Simulation summary

Crystal  Symmetry  Case  Functional  Remark  Result
amorphous indium gallium zinc oxide with an atomic ratio of In:Ga:Zn = 1:2:1  -  O atom (bonded to 1 In and 3 Zn; 3.29 Å from the defect) at interstitial H (charge +1; as a hydroxyl; nearest metals Zn at 2.4 Å, Ga at 2.4 Å, In at 2.6 Å, In at 2.6 Å and In at 2.7 Å)  LAK on r2SCAN geometries  such values missed their lab check; a learned potential made the glass  ¹⁷O C_Q -1.97 MHz
rs-ZnO with 8.33 cation% Na and 8.33 cation% Al  -  0 GPa, Zn40Na4Al4O48 quasirandom supercell, single configuration  r2SCAN+rVV10  -  effective number of nearest neighbors of O 5.6; mean interatomic distance from O to its bonded neighbors 2.104 Å
elementary step AlH3I* → AlH3* + I* on D0₂₃-type ZrAl3(110) with Al termination  -  -  optB88-vdW//rev-vdW-DF2  this method puts whole depositions too far uphill  reaction energy at infinite separation of the adsorbed species -0.36 eV
bilayer of GaSe-type In2SSe (S-In-In-Se from the bottom) on GaSe-type In2SSe (Se-In-In-S from the bottom) in AbbA AbbA stacking  -  site letters run upward through the stack, cations lowercase and anions uppercase  LDA  not checked against measurements  stacking energy relative to AbbA BccB 86.81 meV per unit cell; vdW gap d_vdW (atomic plane to atomic plane) 3.655 Å
α-cristobalite SiO2(101) surface with 4.9 single silanol groups per nm²  -  gain peak (mostly the symmetric C-H stretch of CH2 bonded to C and O) in the infrared difference spectrum (after less before, reacting groups only, field normal to the surface, 20 cm-1 line width) of the step O-H* + SiMe3(OEt) → O-SiMe2(OEt)* + CH4, cell area 1.6 nm²  r2SCAN+rVV10  not checked against measurements; the product may have lower forms  ΔIIR gained per cell (equal-height single line) 31 km/mol
orthorhombic LiIr3  Imm2  (010)-oriented single crystal, current direction [100], completely diffuse boundary scattering at the surfaces  r2SCAN + a Boltzmann size-effect model  not checked against measurements; its bulk resistivity comes from a calculation that missed its lab check  thin-film resistivity at 295 K and 5 nm thickness 11.5 μΩ·cm; thin-film resistivity at 295 K and 10 nm thickness 10.3 μΩ·cm; thin-film resistivity at 295 K and 20 nm thickness 9.63 μΩ·cm
bare (110)-oriented surface of rutile-structured SnO2  -  Hf atom (in C9H17HfN2; bonded to 2 N and 5 C, and to O of the surface) of reacted HfCp(NMe2)3 (split into C9H17HfN2 (on O) and C2H6N (on Sn)), at a coverage of 0.78/nm²  HSE06 ΔSCF on r2SCAN+rVV10 geometries  its lab check passed, but had no case like this; its calibration, in a metal, may not carry over; other products may be lower; less sure for a transition metal in a compound  EB(Hf 4f7/2) (adsorbate-free surface E_vac = 0, calibrated to one experimental line) 22.07 eV
Ga dangling bond (backed by three N) with Si in place of the Ga near the interface of HfO2 on GaN(0001)  -  0.7 Å from the HfO2/Ga-face GaN(0001) interface (interface 1), on the GaN side  TASK  one site in one model; shallow levels aren't counted  stable defect charge at EF − EV = 0, with EV that of GaN 2 e; stable charge state for the Fermi level at the GaN conduction band minimum 0.00 e
bare GaN(10-10)  -  ordered monolayer of the phosphonic acid C11H23O3P (R-PO(OH)2 → RPO3H* + H*, R = undec-10-enyl, H* on a surface anion), 3.04 molecules per nm², 1 per cell  r2SCAN+rVV10 on rev-vdW-DF2 geometries  this kind of calculation missed its lab check; such changes were mostly too negative; protons moved, so the layer isn't quite the equation's product  ΔΦ (vacuum level shift, no band bending) 0.82 eV
amorphous oxide of In and Ga in the atomic ratio 1:5  -  O atom (bonded to 3 Ga; 3.79 Å from the defect) at an O vacancy (charge +2; the missing O was bonded to 3 Ga; nearest metals Ga at 2.1 Å, Ga at 2.4 Å, Ga at 3.0 Å, Ga at 3.1 Å and Ga at 3.6 Å)  r2SCAN  such values missed their lab check; a learned potential made the glass; includes a lasting rearrangement of the glass  ¹⁷O C_Q 5.00 MHz; asymmetry parameter of the nuclear quadrupole interaction 0.69
(111) face of silicon in which each topmost atom carries one CH3  -  F atom (bonded to C of the surface) of reacted ClF3 (split into ClF (with no bond to the surface), CH3F (with CH3 from the slab, with no bond to the surface) and F (on Si)), at a coverage of 0.87/nm²  PBEsol ΔSCF on r2SCAN+rVV10 geometries  not checked against measurements; other products may be lower; less sure, as electrons probably drifted into a level that the hole pulls down  core-level F 1s binding-energy shift relative to F bonded to Cl in gaseous ClF3, a mean over 3 such atoms -1.62 eV
(100)-oriented orthorhombic Hf0.5Zr0.5O2 on amorphous SiO2  -  O atom (bonded to 2 Zr at 2.12 to 2.29 Å and 2 Hf at 2.16 to 2.18 Å; 2.5 Å from the defect's centre; 5.2 Å into the orthorhombic Hf0.5Zr0.5O2 from the interface) at an O vacancy (charge 0; 4.5 Å into the orthorhombic Hf0.5Zr0.5O2 from the interface) in a stack  HSE06  one small model of the interface; the alloy is an ordered stand-in  ground-state intrinsic atomic orbital charge q_IAO of O -0.78 e
intermediate in the aqueous cleavage of the Ge-O bond of GeH2(GeH3)-OH (a cluster model of germanium) by acid hydrolysis with H3O⁺  -  3 further explicit waters, etchant at 1 mol/L, associative path; at this point: adduct  B3LYP-D4/C-PCM  -  Ge–O(leaving group) distance 2.016 Å
interstitial H near the interface of Al2O3 on In0.5Ga0.5As(110)  -  8.0 Å into the In0.5Ga0.5As from interface 2, the lower (110) face of In0.5Ga0.5As against Al2O3, bonded to 1 As at charge +1, bonded to 1 Ga at charge -1  TASK  one site in one model; the same calculation in HSE06 missed its lab check  Fermi level position above the In0.5Ga0.5As VBM where the stable charge state changes between +1 and -1 0.61 eV
a 4-layer stack of GaSe in AbbA BccB AbbA BaaB stacking  -  sites lettered from the bottom, anions in capitals  rev-vdW-DF2  not checked against measurements  theoretical band-gap energy 1.0 eV
the gas-phase ion-pair formation e⁻ + ReO(NMe2) → ReO⁻ + NMe2⁺ (rearranged) + e⁻  -  -  CCSD(T)//ωB97X-D3(BJ)  not checked against measurements; some of this molecule's thresholds have a large triples correction  reaction threshold energy from thermochemistry at 0 K 8.09 eV
Si at the Σ11 (332)[1-10] symmetric tilt grain boundary in fcc Al  -  substituting for Al 2.6 Å from the boundary plane, one solute atom per 1.12 nm²  r2SCAN  this method missed its lab check  segregation energy ΔE_seg from a bulk Al substitutional site (negative if bound) -0.16 eV
vapor-phase conversion of SiH2I2 and BBr3 into SiHBrI2 and BHBr2 by exchange of ligands  -  -  transition-state theory with Eckart tunneling on ωB97M-V//ωB97X-D3(BJ)  not checked against measurements  base-10 logarithm of the high-pressure-limit probability of reaction per collision at 100 °C -17.1; base-10 logarithm of the high-pressure-limit probability of reaction per collision at 200 °C -14.8; base-10 logarithm of the high-pressure-limit probability of reaction per collision at 300 °C -13.3; base-10 logarithm of the high-pressure-limit probability of reaction per collision at 400 °C -12.2
amorphous In-Ga oxide (In:Ga = 2:1)  -  O atom (bonded to 4 In; 3.74 Å from the defect) at an O vacancy (charge +2; the missing O was bonded to 2 In and 1 Ga; nearest metals Ga at 1.9 Å, In at 2.5 Å, In at 2.8 Å, In at 3.2 Å and In at 3.6 Å)  LAK on r2SCAN geometries  such values missed their lab check; a learned potential made the glass; includes a lasting rearrangement of the glass  ¹⁷O C_Q -2.15 MHz
2.7 nm⁻² HCl adsorbed on β-Si3N4(0001) with 6.0 nm⁻² OH and 6.0 nm⁻² NH  -  removal of one surface atom as SiCl4(g), 1.50 nm² surface cell  r2SCAN+rVV10  not checked against measurements; a rebuilt layer, which a real surface needn't reach; an upper bound; the starting surface has a lower form  lowest removal energy found among the sites, with any ligands supplied by the surface 5.21 eV
transition state of the gas-phase ligand exchange Rh(hfac)(CO)2 + SiH(CH3)3 → RhH(CO)2 + Si(CH3)3(OC(CF3)(CHC(CF3)(O)))  -  singlet path; hfac: hexafluoroacetylacetonate  ωB97X-D3(BJ)  -  interatomic distance R(Rh-O) of the cleaving bond 2.08 Å; Mayer bond order of the scissile rhodium–oxygen bond 0.26; interatomic distance R(Si-H) of the cleaving bond 1.74 Å; Mayer bond order of the scissile silicon–hydrogen bond 0.40; interatomic distance R(Rh-H) of the incipient bond 1.65 Å; BO_Mayer(Rh–H) of the forming bond 0.49
gaseous HfI(NMe2)2  -  name: bis(dimethylamido)iodohafnium  G0W0@ωB97X-D3(BJ)//ωB97X-D3(BJ)  not checked against measurements  binding energy of the occupied level numbered 7 from the HOMO, degenerate sets counted once 11.7 eV; binding energy of the occupied level numbered 8 from the HOMO, degenerate sets counted once 13.2 eV; binding energy of the occupied level numbered 9 from the HOMO, degenerate sets counted once 13.5 eV; binding energy of the occupied level numbered 10 from the HOMO, degenerate sets counted once 14.1 eV; binding energy of the occupied level numbered 11 from the HOMO, degenerate sets counted once 15.3 eV; binding energy of the occupied level numbered 12 from the HOMO, degenerate sets counted once 15.6 eV
elementary reaction HCN* → CH* + N* on Si-terminated WSi2(112) (tetragonal phase) at a preadsorbed Si coverage of 14.5 nm⁻²  -  surface cell area 1.24 nm²  r2SCAN+rVV10//rev-vdW-DF2  not checked against measurements; an adsorbed state may be short-lived; the search may have missed a lower arrangement of the layer  reaction energy at infinite separation of the adsorbed species -2.25 eV
the reaction SiH2Cl2* → SiH2Cl* + Cl* on Ni/Si-terminated NiSi(111) precovered with 1.9 (EtCp) per nm²  -  1.54 nm² cell  RPBE//rev-vdW-DF2  not checked against measurements; an adsorbed state may be short-lived  reaction energy at infinite separation of the adsorbed species -1.44 eV
SiO2 on (001) silicon  -  Si atom (bonded to 3 Si at 2.28 to 2.33 Å; 2.7 Å from the defect's centre; 2.2 Å into the Si from the interface) at C on Si's site with added H (charge -1; 3.8 Å into the Si from the interface) in a stack  PBEsol ΔSCF on HSE06 geometries  atoms' shifts narrowly missed their lab check; one small model of the interface; the frozen core made Si's shifts 12% too large in test molecules  Si 2p XPS chemical shift from the mean binding energy inside the defect-free silicon -1.42 eV; initial-state contribution to the Si 2p core-level shift relative to the mean line position inside the defect-free Si -1.37 eV; final-state contribution to the Si 2p core-level shift relative to the mean line inside defect-free Si -0.05 eV
C DB backed by three Si atoms near the 4H-SiC(0001)/Al2O3 interface  -  0.9 Å into the 4H-SiC from interface 2, the C face, (000-1), of 4H-SiC against Al2O3, total charge 0, reaction: C-H → bare C + H on a nearby anion  HISS  one path at one site in one model; the same calculation in HSE06 missed its lab check  reaction energy 3.28 eV
centrosymmetric orthorhombic (Pbcn) HfO2 with Sn dopants on 6.25% of the metal sites  -  Hf30Sn2O64 SQS supercell, one configuration, matched to the polar phase's (001) plane at +2% biaxial strain, own lowest-energy orientation  HSE06 on r2SCAN+rVV10 geometries  not checked against measurements  theoretical band-gap energy (counting any defect levels) 5.5 eV
fluorinated wurtzite ZnO(10-10) slab, 11.9 F per nm²  -  N atom (bonded to 2 H and C, and to Zn of the surface; donating an H bond to F) of intact adsorbed aniline, at a coverage of 0.75/nm²  HSE06 ΔSCF on r2SCAN+rVV10 geometries  its lab check passed, but had no case like this; the surface is metastable, as it has a lower form; a bond of the surface opens  EB(N 1s) (adsorbate-free surface E_vac = 0, calibrated to one experimental line) 407.26 eV
H_ad on the Si-terminated Mo3Si(110) slab already bearing 3.7 PF3 adsorbates per nm²  -  surface cell area 1.35 nm²  RPBE//rev-vdW-DF2  the same calculation in rev-vdW-DF2 missed its lab check on clean surfaces  H2(g)-referenced formation energy 0.01 eV; change in E_ads with respect to the pristine surface (positive = less strongly bound) -0.06 eV
intermediate species in the gas-phase formation of Al(SiHClF)F2 from AlF3 and SiHCl via insertion  -  spin singlet, new bonds made and old ones not yet broken, off-path  PBE0-D3(BJ)//ωB97X-D3(BJ)  not checked against measurements  ΔH_298 with respect to the isolated reactants -110.9 kJ mol⁻¹
isolated Re adatom on O-covered W(110) (0.5 ML O in threefold hollows, 2×1 structure)  -  with any surface reaction taken into account  RPBE  the same calculation in r2SCAN+rVV10 missed its lab check; it reacts with the surface, and a lower structure may well be missing  binding energy relative to the free atom (positive = bound) 4.00 eV
Al4Sb3As  P-43m  Na on Al's site, an ordered alloy  HSE06  -  shortest Na–As bond length, q = 0 2.66 Å; displacement of Na from the lattice site in charge state 0 0.30 Å; shortest Na–As bond length, q = -1 2.66 Å; displacement of Na from the lattice site in charge state -1 0.44 Å; shortest Na–As bond length, q = -2 2.65 Å; displacement of Na from the lattice site in charge state -2 0.37 Å